When B2 Ca2 Mg1 Ni7 (No. 160) is calculated with r2SCAN, the magnetic moment is 0.00 μB/atom.

We ran r²SCAN+rVV10 on Br1 Fe1 Se1 (No. 31) and found that its largest atomic moment is 3.49 μB, its magnetisation is 0.00 T and its lead of parallel spins over the best other order is -365 meV per magnetic atom.

We ran r2SCAN on Co1 Sb1 Te1 (No. 31) and found that its volume is 20.9 Å³/atom.

When As2 Au3 Rb3 (No. 166) is calculated with PBE, the calculated band gap is 1.29 eV.

We ran r2SCAN on Au5 Pt17 Sr3 (No. 166) and found that its volume is 18.6 Å³/atom.

We ran r²SCAN+U on ilmenite-type ZnTiO3 (R-3) (species: Si, start: crystal) (remark: the crystal is unstable) and found that its energy given off on taking up solid Si is 2.75 eV per Si atom.

When As1 Cs3 O4 (No. 59) is calculated with PBE, the formation energy is -1.66 eV/atom. When As1 Cs3 O4 (phase not stated) is measured, the formation enthalpy is -1668.5 kJ/mol (298.15 K).

We ran r²SCAN+rVV10 on NaPdF6 (R-3) and found that its largest atomic moment is 0.36 μB, its magnetisation is 0.11 T, its size of the spin polarisation at Fermi level is 100 % and its lead of parallel spins over the best other order is 18 meV per magnetic atom.

When K1 O2 Sc1 (No. 122) is calculated with r2SCAN, the volume is 17.7 Å³/atom.

We ran HSE06 on Cu1 Rb2 Se4 Ta1 (No. 22) and found that its calculated band gap is 2.59 eV.

When I2 Pb1 (No. 140) is calculated with PBE, the magnetic moment is 0.00 μB/atom.

When rutile-type MnF₂ is calculated with PBE, the largest atomic moment is 4.17 μB, the magnetisation is 0.00 T and the lead of parallel spins over the best other order is -51.5 meV per magnetic atom. Experimentally, it has an ordered moment of 5 μB (rutile, for Mn).

When KLaCoO3 (P4/mmm) is calculated with r²SCAN+U, the largest atomic moment is 1.74 μB and the size of the spin polarisation at Fermi level is 47 %.

We ran r²SCAN+U+rVV10 on Cr2 H3 O6 V1 (No. 8) and found that its density is 4.00 g/cm³ and its energy above competing phases is 31 meV/atom.

When MoBrCl3 (P-1) is calculated with r²SCAN+U+rVV10, the formation energy is -0.92 eV/atom.

We ran r2SCAN on Ba1 Cu1 S3 Sm1 (No. 63) and found that its density is 5.17 g/cm³ and its energy above competing phases is -68 meV/atom.

When beta-quartz-type BeF₂ is calculated with r2SCAN, the density is 2.15 g/cm³, the energy above competing phases is 10 meV/atom and the cohesive energy is 5.34 eV/atom. When BeF2 (amorphous) is measured, the density is 1.986 g/cm³ (298 K). When BeF2 (phase not stated) is measured, the cohesive energy is 359.4 kcal/mol.

We ran r²SCAN+U+rVV10 on Cl6 Cr1 Cs2 Ti1 (No. 12) and found that its density is 3.49 g/cm³ and its energy above competing phases is 4 meV/atom.

We ran r²SCAN+U on F4 K2 Mn1 (No. 139) and found that its density is 3.02 g/cm³ and its energy above competing phases is 1 meV/atom. Experimentally, it has a density of 3 g/cm³ (K2NiF4 type, pycnometry).

When As3 Ca1 Rh6 Te1 (No. 187) is calculated with PBEsol, the volume is 16.0 Å³/atom.

We ran r2SCAN on Ca1 Ni1 O3 (No. 186) (no spin) and found that its density is 4.34 g/cm³ and its cohesive energy is 4.92 eV/atom.

We ran r²SCAN+U on Co17 O24 V1 (No. 164) and found that its shear modulus is 84 GPa and its Young's modulus is 223 GPa.

We ran r2SCAN on Li2TlFeO4 (I-42m) and found that its largest atomic moment is 3.65 μB, its magnetisation is 0.00 T and its lead of parallel spins over the best other order is -20 meV per magnetic atom.

We ran r²SCAN+rVV10 on Ag1 Bi1 Se3 Sn1 (No. 12) and found that its formation energy is -0.35 eV/atom.